Computed values

cubic calcium fluoride (CaF2) in Fm-3m, no. 225, interstitial Ti atom / r²SCAN / nearest-neighbor Ti-F distance (charge state +2): 2.20 angstrom / nearest-neighbor Ti-F distance (charge state +1): 2.26 angstrom / nearest-neighbor Ti-F distance (charge state 0): 2.30 angstrom